Task: estimate the PET-OMat-S (machine-learned potential) result for Ni₂RhRu [#119].
Answer: Voigt–Reuss–Hill shear modulus 107.5 GPa, isotropic Young's modulus in the Voigt–Reuss–Hill (VRH) scheme 280.8 GPa, second-order elastic constant C11 315.6 GPa, second-order elastic constant C12 210.8 GPa, second-order elastic constant C13 187.2 GPa and second-order elastic constant C33 366.0 GPa

Task: estimate the DFT (PBEsol) result for NpLi₂Na₂O₅ [#8].
Answer: Voigt–Reuss–Hill shear modulus 35.38 GPa, isotropic Young's modulus in the Voigt–Reuss–Hill (VRH) scheme 89.20 GPa, highest Γ-point phonon frequency of the simulation cell 679.1 cm-1, maximum spin magnetic moment on a single atom 0.904 μB, mixing energy relative to Na₄NpO₅ and Li₄NpO₅ in the I4/m structure 26.97 meV/atom and Poisson's ratio νH in the Hill approximation 0.261

Task: estimate the MACE-MPA-0 (machine-learned potential) result for Ni₃Co₃W₂ [#155].
Answer: Voigt–Reuss–Hill shear modulus 78.31 GPa, isotropic Young's modulus in the Voigt–Reuss–Hill (VRH) scheme 214.4 GPa, second-order elastic constant C11 381.6 GPa, second-order elastic constant C12 243.6 GPa, second-order elastic constant C13 214.5 GPa and second-order elastic constant C33 353.1 GPa

Task: estimate the AM05 result for Ba₄S₃O [#215].
Answer: Voigt–Reuss–Hill shear modulus 4.49 GPa, isotropic Young's modulus in the Voigt–Reuss–Hill (VRH) scheme 12.92 GPa, highest Γ-point phonon frequency of the simulation cell 279.6 cm-1, mixing energy relative to BaO and BaS in the F4̄3m structure 31.46 meV/atom, Poisson's ratio νH in the Hill approximation 0.438 and longitudinal sound speed in the polycrystalline material 3.334 km/s

Q: What does DFT (PBEsol) give for In2GaBNP3 [P1]?
A: The Voigt–Reuss–Hill shear modulus is 54.14 GPa, the isotropic Young's modulus in the Voigt–Reuss–Hill (VRH) scheme is 138.1 GPa, the highest Γ-point phonon frequency of the simulation cell is 860.3 cm-1, the mixing energy relative to Ga₃BNP₃ and In₃BNP₃ in the Cm structure is -5.421 meV/atom, the Poisson's ratio νH in the Hill approximation is 0.275 and the longitudinal sound speed in the polycrystalline material is 5.908 km/s.

Task: estimate the SevenNet-0 (machine-learned potential) result for BaCa2Au2 [I4/mmm].
Answer: Voigt–Reuss–Hill shear modulus 11.54 GPa, isotropic Young's modulus in the Voigt–Reuss–Hill (VRH) scheme 30.71 GPa, second-order elastic constant C11 51.69 GPa, second-order elastic constant C12 22.48 GPa, second-order elastic constant C13 20.41 GPa and second-order elastic constant C33 43.94 GPa

Task: estimate the r2SCAN meta-GGA result for Pu₂SeS [#123] (remark: doubtful).
Answer: Voigt–Reuss–Hill shear modulus 38.82 GPa, isotropic Young's modulus in the Voigt–Reuss–Hill (VRH) scheme 95.43 GPa, Poisson's ratio νH in the Hill approximation 0.229, longitudinal sound speed in the polycrystalline material 3.304 km/s, shear sound speed (polycrystalline) 1.958 km/s and θD from elastic constants 222.1 K

Q: What does MACE-MPA-0 (machine-learned potential) give for RuCo₃Ni₂Si₄ [#10]?
A: The Voigt–Reuss–Hill shear modulus is 76.77 GPa, the isotropic Young's modulus in the Voigt–Reuss–Hill (VRH) scheme is 204.6 GPa, the highest Γ-point phonon frequency of the simulation cell is 415.4 cm-1, the Poisson's ratio νH in the Hill approximation is 0.332, the longitudinal sound speed in the polycrystalline material is 6.667 km/s and the shear sound speed (polycrystalline) is 3.341 km/s.

Q: What does SevenNet-0 (machine-learned potential) give for InNi₈Ca₃ [#160]?
A: The Voigt–Reuss–Hill shear modulus is 36.79 GPa, the isotropic Young's modulus in the Voigt–Reuss–Hill (VRH) scheme is 99.35 GPa, the second-order elastic constant C11 is 163.1 GPa, the second-order elastic constant C12 is 88.96 GPa, the second-order elastic constant C13 is 79.23 GPa and the second-order elastic constant C33 is 174.3 GPa.

Q: What does PET-MAD-S 1.6 (machine-learned potential) give for Sn₄RhLa₂ [#38]?
A: The Voigt–Reuss–Hill shear modulus is 27.01 GPa, the isotropic Young's modulus in the Voigt–Reuss–Hill (VRH) scheme is 69.71 GPa, the Poisson's ratio νH in the Hill approximation is 0.290, the longitudinal sound speed in the polycrystalline material is 3.486 km/s, the shear sound speed (polycrystalline) is 1.895 km/s and the θD from elastic constants is 209.8 K.

Task: estimate the SevenNet-l3i5 (machine-learned potential) result for IrBa₂O₆ [#225].
Answer: Voigt–Reuss–Hill shear modulus 16.27 GPa, isotropic Young's modulus in the Voigt–Reuss–Hill (VRH) scheme 43.88 GPa, second-order elastic constant C11 63.49 GPa, second-order elastic constant C12 40.60 GPa, second-order elastic constant C44 20.60 GPa and Poisson's ratio νH in the Hill approximation 0.348

Q: What does MACE-MPA-0 (machine-learned potential) give for SrPt2CuSi2 [P-3m1]?
A: The Voigt–Reuss–Hill shear modulus is 23.38 GPa, the isotropic Young's modulus in the Voigt–Reuss–Hill (VRH) scheme is 65.05 GPa, the second-order elastic constant C11 is 180.2 GPa, the second-order elastic constant C12 is 114.3 GPa, the second-order elastic constant C13 is 53.69 GPa and the second-order elastic constant C33 is 129.3 GPa.

Task: estimate the SevenNet-l3i5 (machine-learned potential) result for Rh₃IrCr₁₂ [#202].
Answer: Voigt–Reuss–Hill shear modulus 58.05 GPa, isotropic Young's modulus in the Voigt–Reuss–Hill (VRH) scheme 161.8 GPa, highest Γ-point phonon frequency of the simulation cell 314.5 cm-1, mixing energy relative to Cr₃Ir and Cr₃Rh in the Pm3̄n structure -2.180 meV/atom, Poisson's ratio νH in the Hill approximation 0.394 and longitudinal sound speed in the polycrystalline material 5.952 km/s

Task: estimate the Stillinger-Weber (force field) result for CdZn3SeS2Te [Imm2].
Answer: Voigt–Reuss–Hill shear modulus 33.68 GPa, isotropic Young's modulus in the Voigt–Reuss–Hill (VRH) scheme 87.98 GPa, highest Γ-point phonon frequency of the simulation cell 425.1 cm-1, mixing energy relative to CdZn₃Se₃Te and CdZn₃S₃Te in the Imm2 structure -1.326 meV/atom, Poisson's ratio νH in the Hill approximation 0.306 and longitudinal sound speed in the polycrystalline material 4.902 km/s

Task: estimate the PET-OMAD-S (machine-learned potential) result for Al₂Au₈Mg [#12].
Answer: Voigt–Reuss–Hill shear modulus 25.53 GPa, isotropic Young's modulus in the Voigt–Reuss–Hill (VRH) scheme 72.00 GPa, Poisson's ratio νH in the Hill approximation 0.410, longitudinal sound speed in the polycrystalline material 3.325 km/s, shear sound speed (polycrystalline) 1.299 km/s and θD from elastic constants 172.2 K

Task: estimate the PET-OMat-S (machine-learned potential) result for ZnNiIrTa [#119].
Answer: Voigt–Reuss–Hill shear modulus 75.42 GPa, isotropic Young's modulus in the Voigt–Reuss–Hill (VRH) scheme 203.1 GPa, second-order elastic constant C11 259.1 GPa, second-order elastic constant C12 200.2 GPa, second-order elastic constant C13 184.4 GPa and second-order elastic constant C33 333.5 GPa

Task: estimate the PET-OMat-S (machine-learned potential) result for Ti6WIr5 [Cmmm].
Answer: Voigt–Reuss–Hill shear modulus 59.77 GPa, isotropic Young's modulus in the Voigt–Reuss–Hill (VRH) scheme 164.0 GPa, Poisson's ratio νH in the Hill approximation 0.371, longitudinal sound speed in the polycrystalline material 4.730 km/s, shear sound speed (polycrystalline) 2.138 km/s and θD from elastic constants 290.1 K

Task: estimate the MACE-MPA-0 (machine-learned potential) result for ZnSnSb2 [I-42d].
Answer: Voigt–Reuss–Hill shear modulus 16.08 GPa, isotropic Young's modulus in the Voigt–Reuss–Hill (VRH) scheme 43.08 GPa, second-order elastic constant C11 54.38 GPa, second-order elastic constant C12 37.30 GPa, second-order elastic constant C13 39.25 GPa and second-order elastic constant C33 63.18 GPa

Q: What does DFT (PBEsol) give for Zr3Te2Se [R32]?
A: The Voigt–Reuss–Hill shear modulus is 66.58 GPa, the isotropic Young's modulus in the Voigt–Reuss–Hill (VRH) scheme is 166.6 GPa, the highest Γ-point phonon frequency of the simulation cell is 237.0 cm-1, the mixing energy relative to ZrTe and ZrSe in the P6̄m2 structure is 43.23 meV/atom, the Poisson's ratio νH in the Hill approximation is 0.251 and the longitudinal sound speed in the polycrystalline material is 5.128 km/s.

Task: estimate the PET-MAD-S 1.6 (machine-learned potential) result for GaIn5P3Sb3 [Pmm2].
Answer: Voigt–Reuss–Hill shear modulus 26.71 GPa, isotropic Young's modulus in the Voigt–Reuss–Hill (VRH) scheme 68.66 GPa, highest Γ-point phonon frequency of the simulation cell 325.4 cm-1, Poisson's ratio νH in the Hill approximation 0.285, empirically estimated Vickers hardness 4.032 GPa and longitudinal sound speed in the polycrystalline material 4.116 km/s

Task: estimate the MACE-MPA-0 (machine-learned potential) result for Ni₂CoSb [#123].
Answer: Voigt–Reuss–Hill shear modulus 74.51 GPa, isotropic Young's modulus in the Voigt–Reuss–Hill (VRH) scheme 194.3 GPa, second-order elastic constant C11 225.8 GPa, second-order elastic constant C12 121.8 GPa, second-order elastic constant C13 126.7 GPa and second-order elastic constant C33 299.4 GPa

Q: What does DFT (PBEsol) give for RbNaHg2Br6 [R-3]?
A: The Voigt–Reuss–Hill shear modulus is 4.65 GPa, the isotropic Young's modulus in the Voigt–Reuss–Hill (VRH) scheme is 12.27 GPa, the second-order elastic constant C11 is 22.10 GPa, the second-order elastic constant C12 is 11.27 GPa and the second-order elastic constant C13 is 5.29 GPa.

Q: What does r2SCAN meta-GGA give for GaAlInBP₄ [#6]?
A: The Voigt–Reuss–Hill shear modulus is 52.65 GPa, the isotropic Young's modulus in the Voigt–Reuss–Hill (VRH) scheme is 131.7 GPa, the mixing energy relative to InAl₂BP₄ and InGa₂BP₄ in the Amm2 structure is 0.303 meV/atom, the Poisson's ratio νH in the Hill approximation is 0.251, the empirically estimated Vickers hardness is 7.949 GPa and the longitudinal sound speed in the polycrystalline material is 6.532 km/s.

Q: What does SevenNet-0 (machine-learned potential) give for CoFeSc₄Si₂Ge₂ [#8]?
A: The Voigt–Reuss–Hill shear modulus is 36.12 GPa, the isotropic Young's modulus in the Voigt–Reuss–Hill (VRH) scheme is 97.33 GPa, the highest Γ-point phonon frequency of the simulation cell is 385.0 cm-1, the mixing energy relative to Sc₂FeSiGe and Sc₂CoSiGe in the C2/m structure is -1.573 meV/atom, the Poisson's ratio νH in the Hill approximation is 0.347 and the longitudinal sound speed in the polycrystalline material is 5.586 km/s.

Q: What does MACE-MPA-0 (machine-learned potential) give for Ru₄CaGe₆ [#121]?
A: The Voigt–Reuss–Hill shear modulus is 57.22 GPa, the isotropic Young's modulus in the Voigt–Reuss–Hill (VRH) scheme is 149.1 GPa, the second-order elastic constant C11 is 196.7 GPa, the second-order elastic constant C12 is 61.68 GPa, the second-order elastic constant C13 is 102.7 GPa and the second-order elastic constant C33 is 221.4 GPa.

Q: What does SevenNet-l3i5 (machine-learned potential) give for Ni₂Sc₃Mg [#123]?
A: The Voigt–Reuss–Hill shear modulus is 21.30 GPa, the isotropic Young's modulus in the Voigt–Reuss–Hill (VRH) scheme is 57.89 GPa, the second-order elastic constant C11 is 120.2 GPa, the second-order elastic constant C12 is 57.28 GPa, the second-order elastic constant C13 is 56.44 GPa and the second-order elastic constant C33 is 67.45 GPa.

Task: estimate the DFT (PBEsol) result for Li₃PO₄ [#121].
Answer: Voigt–Reuss–Hill shear modulus 44.23 GPa, isotropic Young's modulus in the Voigt–Reuss–Hill (VRH) scheme 111.5 GPa, second-order elastic constant C11 122.0 GPa, second-order elastic constant C12 47.74 GPa, second-order elastic constant C13 62.66 GPa and second-order elastic constant C33 109.7 GPa

Q: What does PET-OMat-S (machine-learned potential) give for Y₃La₃P₂As₄ [#5]?
A: The Voigt–Reuss–Hill shear modulus is 42.24 GPa, the isotropic Young's modulus in the Voigt–Reuss–Hill (VRH) scheme is 105.6 GPa, the highest Γ-point phonon frequency of the simulation cell is 252.1 cm-1, the mixing energy relative to La₃PAs₂ and Y₃PAs₂ in the Immm structure is 18.99 meV/atom, the Poisson's ratio νH in the Hill approximation is 0.249 and the longitudinal sound speed in the polycrystalline material is 4.819 km/s.

Task: estimate the PET-OMAD-S (machine-learned potential) result for La₃Ba [#166].
Answer: Voigt–Reuss–Hill shear modulus 3.85 GPa, isotropic Young's modulus in the Voigt–Reuss–Hill (VRH) scheme 10.77 GPa, second-order elastic constant C11 28.16 GPa, second-order elastic constant C12 17.56 GPa, second-order elastic constant C13 10.39 GPa and second-order elastic constant C33 26.78 GPa

Q: What does PET-MAD-S 1.6 (machine-learned potential) give for W₂TaHfSi₄C₈ [#8]?
A: The Voigt–Reuss–Hill shear modulus is 103.9 GPa, the isotropic Young's modulus in the Voigt–Reuss–Hill (VRH) scheme is 267.3 GPa, the highest Γ-point phonon frequency of the simulation cell is 808.3 cm-1, the mixing energy relative to HfWSi₂C₄ and TaWSi₂C₄ in the P3m1 structure is -4.017 meV/atom, the Poisson's ratio νH in the Hill approximation is 0.286 and the longitudinal sound speed in the polycrystalline material is 6.556 km/s.

Q: What does PET-OMAD-S (machine-learned potential) give for Au₃GaY₄ [#8]?
A: The Voigt–Reuss–Hill shear modulus is 24.92 GPa, the isotropic Young's modulus in the Voigt–Reuss–Hill (VRH) scheme is 67.58 GPa, the highest Γ-point phonon frequency of the simulation cell is 185.6 cm-1, the Poisson's ratio νH in the Hill approximation is 0.356, the longitudinal sound speed in the polycrystalline material is 3.486 km/s and the shear sound speed (polycrystalline) is 1.648 km/s.

Task: estimate the r2SCAN meta-GGA result for AuCa₂O₂Cl [#166].
Answer: Voigt–Reuss–Hill shear modulus 22.82 GPa, isotropic Young's modulus in the Voigt–Reuss–Hill (VRH) scheme 61.42 GPa, second-order elastic constant C11 104.2 GPa, second-order elastic constant C12 53.91 GPa, second-order elastic constant C13 40.57 GPa and second-order elastic constant C33 118.6 GPa